Computed values

| Formula | Symmetry | Case | Theory | Remark | Result |
|---|---|---|---|---|---|
| MgAl2O4 spinel | #227 | vanadium dopant on an Al site | hybrid DFT (HSE06) | this method missed its lab check on levels | zero phonon line (electron capture at charge +1) 4.45 eV; relaxation energy (electron capture at charge +1) 1.23 eV; mean phonon energy (electron capture at charge +1) 91 meV; lower bound on the Huang Rhys factor (electron capture at charge +1) 13.5; classical barrier to nonradiative capture (electron capture at charge +1) 2.10 eV; emission peak if radiative (electron capture at charge +1) 3.22 eV |
| GaAl3P4 | P-43m | Ba on Al's site, an ordered alloy | DD-RSH-CAM | a lower state may be missing; this method missed its lab check on levels | zero phonon line (electron capture at charge 0) 1.28 eV; relaxation energy (electron capture at charge 0) 0.22 eV; mean phonon energy (electron capture at charge 0) 28 meV; lower bound on the Huang Rhys factor (electron capture at charge 0) 7.7; classical barrier to nonradiative capture (electron capture at charge 0) 1.28 eV; emission peak if radiative (electron capture at charge 0) 1.06 eV |
| HfSiO4 | #141 | Au dopant on a Hf site | hybrid DFT (HSE06) | - | zero phonon line (electron capture at charge -1) 4.45 eV; relaxation energy (electron capture at charge -1) 1.25 eV; mean phonon energy (electron capture at charge -1) 89 meV; lower bound on the Huang Rhys factor (electron capture at charge -1) 14.0; classical barrier to nonradiative capture (electron capture at charge -1) 2.06 eV; emission peak if radiative (electron capture at charge -1) 3.20 eV |